Compound & Case & Functional & Shortest adsorbate–surface W–N distance [Å] \\
\hline
WF$_6$ adsorbed on the clean TiN(100) surface & molecular adsorption, coverage 0.86 nm⁻² & vdW-DF2 & 2.09 \\